DFT results

According to SOGGA, MgBa3O [Pm-3m, cubic] (biaxially strained by -1% in the (001) plane) has a DOS within ~0.2 eV of E_F of 0.995 states/eV per atom, a strain energy of 0.711 meV/atom and an average in-plane normal stress (+ tensile, − compressive) of -0.321 GPa. At the rVV10 level, VN2S6 [R3, rhombohedral] (biaxially strained by +1.5% in the (0001) plane) shows a DOS within ~0.2 eV of E_F of 0.422 states/eV per atom, a strain energy of 3.308 meV/atom and an average in-plane normal stress (+ tensile, − compressive) of 1.988 GPa. According to DFT-LDA, Hf4CB3 [Pm-3m, cubic] has a DOS within ~0.2 eV of E_F of 0.410 states/eV per atom. At the GGA-PBEsol level, Sc2SbS [P-6m2, hexagonal] shows a DOS within ~0.2 eV of E_F of 0.524 states/eV per atom, a mean Fermi speed of 3.893 10⁵ m/s, an arithmetic mean of the Voigt and Reuss shear moduli of 47.14 GPa, a Hill Young's modulus E_H of 118.6 GPa, an elastic stiffness constant C11 of 117.2 GPa and an elastic stiffness constant C12 of 43.35 GPa.